Computed values

| crystal | system | theory | remark | result |
|---|---|---|---|---|
| V_O defect in a stack of a-ZrO2 sandwiched between Pt(111) electrodes | within the amorphous ZrO2 layer, d = 5.9 Å from the electrode's outermost plane, interface 1, 3 Zr neighbours, 9.9×10¹³ cm^-2 | HSE06 | one site in one model; the defect moves or rebonds away from this site; includes another atom's leaving its site; only metastable here; includes a wider rearrangement of the stack; a lone defect's would differ; run without spin; not checked against measurements | formation energy with the electron reservoir at the electrode Fermi level and O2 molecules as the atomic reservoir 3.85 eV; energy to transfer this site's O into an inner interstitial site of the electrode (negative if energetically favourable) 4.74 eV; energy to move O from this site to the nearer interface (negative if favorable) 2.46 eV |
| Al in place of Hf in a stack of (001) monoclinic HfO2 between (001) TaN electrodes | 3.2 Å from the electrode's outer plane at interface 1, in the monoclinic HfO2, at a site bonded to 1 N + 6 O, 7.5×10¹³ per cm² | HSE06 | one site in one model; the defect moves or rebonds away from this site; includes another atom's leaving its site; a hybrid's energy for a metal is a doubtful reference; not checked against measurements | formation energy at the Fermi level of the electrode, with fcc Al and hcp Hf as reservoirs 1.60 eV |
| an O vacancy in a stack of amorphous HfO2 between W(110) electrodes with 6.2 more O per nm² | 3.6 Å from the electrode's outer plane at interface 2, in the amorphous HfO2, at a site bonded to 4 Hf, 8.8×10¹³ per cm² | r²SCAN | one site in one model; not checked against measurements | formation energy with the electron reservoir at the electrode Fermi level and O2 molecules as the atomic reservoir 6.48 eV; energy to transfer this site's O into an inner interstitial site of the electrode (negative if energetically favourable) 6.56 eV; energy to move O from this site to the nearer interface (negative if favorable) 2.16 eV |
| an N vacancy in a stack of monoclinic HfO2(010) between TiN(001) electrodes | 4.2 Å inside the electrode from interface 1, at a site bonded to 6 Ti, 9.4×10¹³ per cm² | r²SCAN | one site in one model; not checked against measurements | formation energy with the electron reservoir at the electrode Fermi level and N2 molecules as the atomic reservoir 2.82 eV |
| N interstitial in a Ti3AlC(001)/amorphous HfO2/Ti3AlC(001) stack | in the outermost atomic layer of the electrode at interface 1, areal density 7.2×10¹³ cm⁻² | LAK | one site in one model; not checked against measurements | formation energy with the electron reservoir at the electrode Fermi level and N2 molecules as the atomic reservoir -2.73 eV |
| Cl on O's site in a stack of monoclinic HfO2(001) between TaC(001) electrodes | 2.3 Å from the electrode's outer plane at interface 1, at a site bonded to 2 Hf + 1 Ta, 7.5×10¹³ per cm² | r²SCAN | one site in one model; not checked against measurements | defect formation energy at the electrode Fermi level, referenced to Cl2 and O2 molecules 3.50 eV |
| V_O defect in a stack of a-SiO2 sandwiched between Pt(111) electrodes | d = 1.5 Å from the electrode's outermost plane, interface 1, 2 Pt + 1 Si coordination, 9.9×10¹³ cm^-2 | LAK | one site in one model; includes a wider rearrangement of the stack; run without spin; not checked against measurements | formation energy with the electron reservoir at the electrode Fermi level and O2 molecules as the atomic reservoir 1.44 eV; energy to transfer this site's O into an inner interstitial site of the electrode (negative if energetically favourable) 1.99 eV; energy to move O from this site to the nearer interface (negative if favorable) -0.15 eV |
| F on O's site in a stack of amorphous HfO2 and amorphous SiO2 between TiN(001) electrodes with 1.7 more O per nm² | distance 2.1 Å to the electrode's outermost atomic plane, interface 1 with amorphous HfO2, bonds to 2 Hf + 1 Ti, 8.6×10¹³ cm⁻² | r²SCAN | one site in one model; not checked against measurements | defect formation energy at the electrode Fermi level, referenced to F2 and O2 molecules 0.37 eV |
| Al substituting for Si in a stack of amorphous SiO2 sandwiched between Ru(0001) electrodes, with 1.1 nm⁻² of excess O | within the amorphous SiO2 layer, d = 5.0 Å from the electrode's outermost plane, interface 1, 4 O neighbours, 10.5×10¹³ cm^-2 | LAK | one site in one model; includes another atom's leaving its site; includes a wider rearrangement of the stack; not checked against measurements | formation energy at the electrode's Fermi level (against fcc Al and Si) -0.90 eV |
| Al occupying one W lattice site in an a-SiO2 stack with W(110) top and bottom electrodes and excess O at an areal density of 1.8 nm⁻² | electrode surface layer at interface 1, local coordination 2×O + 8×W, areal concentration 8.8×10¹³ cm⁻² | LAK | one site in one model; not checked against measurements | formation energy at the electrode's Fermi level (against fcc Al and bcc W) -0.67 eV |
| aluminum on nitrogen's site in a stack of monoclinic ZrO2(010) sandwiched between TiN(001) electrodes | 2.4 Å from the electrode's outer plane at interface 1, at a site bonded to 5 Ti, 9.2×10¹³ per cm² | PBEsol | one site in one model; the defect moves or rebonds away from this site; includes another atom's leaving its site; includes a wider rearrangement of the stack; not checked against measurements | formation energy at the electrode's Fermi level (against fcc Al and N2 molecules) 2.03 eV |
| interstitial O in a stack of amorphous Al2O3 between W(110) electrodes with 6.2 more O per nm² | 1.3 Å from the electrode's outer plane at interface 2, 8.8×10¹³ per cm² | LAK | one site in one model; not checked against measurements | formation energy with the electron reservoir at the electrode Fermi level and O2 molecules as the atomic reservoir -3.97 eV |
| interstitial H in a stack of orthorhombic Hf0.5Zr0.5O2 between W(001) electrodes with 6.0 more O per nm² | 8.5 Å from the electrode's outer plane at interface 2, in the orthorhombic Hf0.5Zr0.5O2, 7.5×10¹³ per cm² | r²SCAN | one site in one model; only one void was searched; not checked against measurements | formation energy with the electron reservoir at the electrode Fermi level and H2 molecules as the atomic reservoir 0.98 eV |
| interstitial H in a stack of orthorhombic Hf0.5Zr0.5O2 between TiN(111) electrodes with 5.6 more O per nm² | in the electrode, 2.6 Å from interface 1, 6.3×10¹³ cm⁻² | HSE06 | one site in one model; run without spin; not checked against measurements | formation energy with the electron reservoir at the electrode Fermi level and H2 molecules as the atomic reservoir 2.12 eV |
| oxygen vacancy in TaN(001)/a-Al2O3/TaN(001) stack (+4.8 O/nm²) | within the amorphous Al2O3 layer, d = 7.8 Å from the electrode's outermost plane, interface 1, 3 Al neighbours, 8.0×10¹³ cm^-2 | HSE06 | one site in one model; includes a wider rearrangement of the stack; a lone defect's would differ; not checked against measurements | formation energy with the electron reservoir at the electrode Fermi level and O2 molecules as the atomic reservoir 5.45 eV; energy to transfer this site's O into an inner interstitial site of the electrode (negative if energetically favourable) 4.98 eV; energy to move O from this site to the nearer interface (negative if favorable) 3.09 eV |
| C substituting for O in a stack of amorphous SiO2 sandwiched between TaN(001) electrodes, with 4.0 nm⁻² of excess O | d = 2.3 Å from the electrode's outermost plane, interface 1, 1 Si + 1 Ta coordination, 8.0×10¹³ cm^-2 | LAK | one site in one model; not checked against measurements | defect formation energy with EF fixed at the electrode's Fermi level and graphite and O2 molecules as reservoirs 6.17 eV |
| O interstitial in a TiN(001)/amorphous Al2O3/TiN(001) stack | in the electrode, 2.5 Å from interface 1, 8.6×10¹³ cm⁻² | r²SCAN | one site in one model; the defect moves or rebonds away from this site; includes a wider rearrangement of the stack; not checked against measurements | formation energy with the electron reservoir at the electrode Fermi level and O2 molecules as the atomic reservoir 0.70 eV |
| Si substituting for Hf in a Mo(110)/monoclinic HfO2(010)/Mo(110) stack | d = 2.9 Å from the electrode's outermost plane, interface 1, 1 Mo + 5 O coordination, 9.4×10¹³ cm^-2 | LAK | one site in one model; includes another atom's leaving its site; not checked against measurements | E_form at the electrode EF (vs. Si and hcp Hf) 3.13 eV |
| La_Al in the Mo(110)/a-Al2O3/Mo(110) stack | 2.7 Å from the electrode's outer plane at interface 1, at a site bonded to 4 O, 8.9×10¹³ per cm² | r²SCAN | one site in one model; includes a wider rearrangement of the stack; not checked against measurements | formation energy at the electrode's Fermi level (against double hcp La and fcc Al) -0.39 eV |
| Ru on Hf's site in a stack of amorphous HfO2 between Ru(0001) electrodes | d = 2.1 Å from the electrode's outermost plane, interface 1, 5 O + 3 Ru coordination, 10.5×10¹³ cm^-2 | PBEsol | one site in one model; includes another atom's leaving its site; includes a wider rearrangement of the stack; not checked against measurements | formation energy at the electrode's Fermi level (against hcp Ru and hcp Hf) 6.13 eV |
| an O vacancy in a stack of amorphous Al2O3 between Ru(0001) electrodes | 5.4 Å from the electrode's outer plane at interface 1, in the amorphous Al2O3, at a site bonded to 3 Al, 10.5×10¹³ per cm² | LAK | one site in one model; only metastable here; includes a wider rearrangement of the stack; not checked against measurements | formation energy with the electron reservoir at the electrode Fermi level and O2 molecules as the atomic reservoir 6.49 eV; energy to transfer this site's O into an inner interstitial site of the electrode (negative if energetically favourable) 7.51 eV; energy to move O from this site to the nearer interface (negative if favorable) 3.50 eV |
| V_N in a TiN(001)/a-SiO2/TiN(001) stack with 1.7 extra O atoms per nm² | 4.2 Å into the electrode, measured from interface 1, bonded to 6×Ti, 8.6×10¹³/cm² | LAK | one site in one model; not checked against measurements | formation energy with the electron reservoir at the electrode Fermi level and N2 molecules as the atomic reservoir 2.97 eV |